Simulation summary

a free-standing (100) film of 6 cation layers cut from antipolar orthorhombic (Pbca) HfO2, indexed on a 10.0 × 5.2 × 5.0 Å cell, with 4 H2O taken up on each face per 26 Å² cell
functional: r2SCAN+rVV10
remark: not checked against measurements
average bond length in cation layer 1 from the surface (averaged over both surfaces): 2.121 Å
average bond length in cation layer 2 from the surface (averaged over both surfaces): 2.133 Å
average bond length in cation layer 3 from the surface (averaged over both surfaces): 2.132 Å